When ClIO$_4$PbSb$_2$Sn [Cm, no. 8] (SL with (m, n) = (2, 2)) is calculated with MACE-MPA-0 (machine-learned potential), the volume is 21.4 Å3/atom.
When Mn2Cu5Ni5 [Pmc21] (2 + 2 superlattice) is calculated with MACE-MPA-0 (machine-learned potential), the formation enthalpy is 0.03 eV/atom.
When As$_2$CoMo [P6$_3$/mmc, no. 194] is calculated with r²SCAN, the a-axis length is 3.443 Å, the length of lattice vector c is 11.55 Å, the calculated density is 8.537 g/cm^3, the average nearest-neighbor distance is 2.408 Å and the average distance between Co and its 6 nearest neighbours is 2.355 Å.
When Br$_3$Cl$_3$HfTi [P31m, no. 157] (SL with (m, n) = (1, 1)) is calculated with r²SCAN+D3(BJ), the calculated energy gap is 0.00 eV.
When Cr$_2$InY$_2$ [Cmmm, no. 65] is calculated with OFR2, the calculated energy gap is 0.00 eV.
When B$_2$CNi$_2$Y [I4/mmm, no. 139] is calculated with RPA@r²SCAN, the formation enthalpy is -0.52 eV/atom.
When CaLaCu2Si2Ge2 [Amm2] (1 + 1 superlattice) is calculated with HSE, the density of states within about 0.4 eV of the Fermi energy is 0.240 states/eV per atom.
We ran r²SCAN-L on CaHfSb$_2$ [R-3m, no. 166] (remark: doubtful: it includes the strain energy of another functional's geometry) and found that its formation enthalpy is -0.86 eV/atom.
When Ca$_2$Co$_3$NiSr$_2$ [Pm, no. 6] (SL with (m, n) = (2, 2)) is calculated with GGA-PBEsol, the formation enthalpy is 0.20 eV/atom.
We ran HSE on delafossite CuGaO2 [R-3m] and found that its m$_h$* (harmonic average over directions) is 2.504 m_e.
When CrMnAsP [Pm] (1 + 1 superlattice) is calculated with LDA, the net magnetization is 0.72 μ_B/atom.
When Au$_2$BiIn [Amm2, no. 38] is calculated with BEEF-vdW, the volume is 24.8 Å3/atom.
We ran r²SCAN on CaCoGeRuSi [P4mm, no. 99] (SL with (m, n) = (1, 1)) and found that its density of states within about 0.4 eV of the Fermi energy is 0.623 states/eV per atom.
We ran r²SCAN on rock salt PbSe and found that its calculated energy gap is 0.67 eV. Experiment gives it a band gap of 0.26 eV (rocksalt, direct).
When Ti3NbCu2 [P4/mmm] is calculated with GGA-PBEsol, the volume is 14.9 Å3/atom.
When RuTa$_5$ [C2/m, no. 12] is calculated with SCAN+rVV10, the density of states within about 0.4 eV of the Fermi energy is 0.721 states/eV per atom.